Crystal & Case & Functional & Remark & Outward kinetic energy of the emitted silicon atom far from the surface, estimated for a recoil of 13.62 eV [eV] & Outward kinetic energy of the emitted silicon atom far from the surface, estimated for a recoil of 16.14 eV [eV] \\
\hline
Si(111) functionalized with OH at one per top Si atom & recoil ejection of Si from the surface, Si kicked along the outward surface normal, bonded by 4 Si-Si bonds, 2.92 Å beneath the topmost atom, 1.15 nm² supercell, T = 0 K & r2SCAN molecular dynamics & not checked against measurements & 0.52 & 4.37 \\